Calculated properties

Q: What does HSE06 give for a (010) slab of Ga3PAs2 in No. 9 (5.9-Å-thick slab)?
A: The ionization energy is 5.5 eV.

Task: estimate the HISS result for a (100) slab of perovskite YGaO3 (11.1-Å-thick slab).
Answer: ionization energy 7.9 eV

Q: What does r2SCAN give for a (11-20) slab of Cs2LiIrBr6 in No. 164 (7.4-Å-thick slab)?
A: The ionization energy is 5.4 eV.

Task: estimate the PBEsol result for the (100) surface of InAl2NP2 in I-4m2 (7.5 Å film).
Answer: ionization energy 4.8 eV

Task: estimate the AM05 result for the (100) surface of Cs2SnBrI3 in Immm (8.6 Å film).
Answer: ionization energy 4.3 eV

Task: estimate the HLE17 result for the (001) surface of FeAl3 in P42/mnm (15.7 Å film).
Answer: ionization energy 4.5 eV

Q: What does r2SCAN give for a 2D sheet of Sn3GeS4Se4?
A: The ionization energy is 6.3 eV.

Task: estimate the r2SCAN result for the (110) surface of SrAg2GeS4 in Pmn21 (10.6 Å film).
Answer: ionization energy 5.1 eV

Task: estimate the PBEsol+D3(BJ) result for a 2D sheet of TeSe2 in No. 166 (5-layer).
Answer: ionization energy 5.5 eV

Task: estimate the TASK result for the (10-10) surface of MgZn2O3 in P-3m1 (10.4 Å film).
Answer: ionization energy 4.9 eV

Q: What does r2SCAN+D3(BJ)-ATM give for a (010) slab of RbKC2 in No. 62 (14.3-Å-thick slab)?
A: The ionization energy is 3.7 eV.

Q: What does mBEEF give for a (11-20) slab of RbIrPoO6 in No. 149 (5.5-Å-thick slab)?
A: The ionization energy is 6.1 eV.

Q: What does r2SCAN give for a (010) slab of SrHOBr in No. 12 (4.2-Å-thick slab)?
A: The ionization energy is 6.4 eV.

Q: What does r2SCAN+rVV10 give for a 2D sheet of InTaOBr4 in No. 5 (2-layer)?
A: The ionization energy is 6.3 eV.

Q: What does HISS give for a (110) slab of Rb2PdF3Cl in No. 38 (8.9-Å-thick slab)?
A: The ionization energy is 6.8 eV.

Q: What does r2SCAN give for the (010) surface of Cs2SnZn2Te4 in C2/m (9.0 Å film)?
A: The ionization energy is 4.1 eV.